{"compound": "calcium selenide (100)/TaRuSb(110) interface", "method": "r2SCAN+rVV10", "interface separation energy [J/m²]": 0.931, "smallest cross-interface atomic separation [Å]": 2.83, "interfacial dipole energy [eV]": -1.29}
{"compound": "chromium antimonide (0001)/Ca2PI(0001) interface", "method": "r2SCAN+rVV10", "remark": "this method failed a lab check: work of separation", "interface separation energy [J/m²]": 0.462}
{"compound": "PdHg(111)/titanium monoxide (20-1) interface", "method": "r2SCAN+rVV10", "interface separation energy [J/m²]": 2.37, "smallest cross-interface atomic separation [Å]": 2.28, "CPD [eV]": 1.73}
{"compound": "F-43m CdTe(110) on Cc Cu2GeSe3(010)", "method": "r2SCAN+rVV10", "interface separation energy [J/m²]": 0.298, "smallest cross-interface atomic separation [Å]": 2.60, "interfacial dipole energy [eV]": -0.0302}
{"compound": "potassium peroxide (111)/In4Sn3O12(001) interface", "method": "r2SCAN+rVV10", "interface separation energy [J/m²]": 1.01, "smallest cross-interface atomic separation [Å]": 2.12, "interfacial dipole energy [eV]": -3.49}
{"compound": "P63/mmc WS2(0001) on I-42d CuInS2(101)", "method": "r2SCAN+rVV10", "interface separation energy [J/m²]": 0.227, "smallest cross-interface atomic separation [Å]": 3.25, "interfacial dipole energy [eV]": -0.0540}
{"compound": "I-42d CuGaS2(101) on I4/mmm BaO2(110)", "method": "r2SCAN+rVV10", "interface separation energy [J/m²]": 0.545, "smallest cross-interface atomic separation [Å]": 1.89, "interfacial dipole energy [eV]": 1.69}
{"compound": "cubic cadmium sulfide (111)A/Sb2TeSe2(0001) interface", "method": "r2SCAN+rVV10", "interface separation energy [J/m²]": 0.262, "smallest cross-interface atomic separation [Å]": 3.22}
{"compound": "HfPdSn(110)/copper gallium sulfide (110) interface", "method": "r2SCAN+rVV10", "interface separation energy [J/m²]": 1.62, "smallest cross-interface atomic separation [Å]": 2.39, "interfacial dipole energy [eV]": -0.441}
{"compound": "ruthenium aluminide (110)/copper(110) interface", "method": "r2SCAN+rVV10", "interface separation energy [J/m²]": 3.49, "smallest cross-interface atomic separation [Å]": 2.39, "CPD [eV]": 0.317}
{"compound": "titanium aluminum carbide 312 (0001)/titanium carbide (100) interface", "method": "r2SCAN+rVV10", "interface separation energy [J/m²]": 3.88, "smallest cross-interface atomic separation [Å]": 2.18, "CPD [eV]": 0.187}
{"compound": "yttrium dihydride (111)/cubic lanthanum(111) interface", "method": "r2SCAN+rVV10", "interface separation energy [J/m²]": 1.65, "smallest cross-interface atomic separation [Å]": 2.46, "CPD [eV]": -0.541}